First-principles data

TiSe2 (P42/nmc), at 2 GPa / GFN1-xTB (tight binding) (remark: doubtful) / electronic DOS in a window of about ±0.2 eV centered on the Fermi energy 1.957 states/eV per atom
trigonal TaWS3Se (P3m1), +1% biaxial strain in the (0001) plane, other dimensions held / LAK / electronic DOS in a window of about ±0.2 eV centered on the Fermi energy 0.389 states/eV per atom